Within HSE, a vacant B site neighboring a substitutional S impurity at the N site in cubic BN (#216) (charge +1, spin 1/2, about Cs symmetry, nucleus: N with 3 B at 1.53 to 1.55 Å, with the most spin, mean of 2 alike) (remark: may be spin-contaminated) is found to have a ¹⁴N A-tensor eigenvalue of smallest magnitude of 13.0 MHz, a ¹⁴N HFC principal value Aii (second largest in magnitude) of 14.7 MHz, a principal ¹⁴N hyperfine coupling constant of largest magnitude of 113 MHz and a core spin-polarisation contribution to the ¹⁴N Fermi contact term of -32.9 MHz.
A substitutional Zn impurity at the Al site neighboring a substitutional Be impurity at the Al site in AlN (charge -1, spin 1/2, about Cs symmetry, nucleus: N with 3 Al at 1.85 to 1.88 Å and 1 Zn at 1.98 Å, 3.36 Å from the atom with the most spin, mean of 2 alike) was studied in HSE, where its ¹⁴N A-tensor eigenvalue of smallest magnitude equals -0.23 MHz, its ¹⁴N HFC principal value Aii (second largest in magnitude) equals -0.26 MHz, its principal ¹⁴N hyperfine coupling constant of largest magnitude equals 6.22 MHz and its core spin-polarisation contribution to the ¹⁴N Fermi contact term equals -2.04 MHz.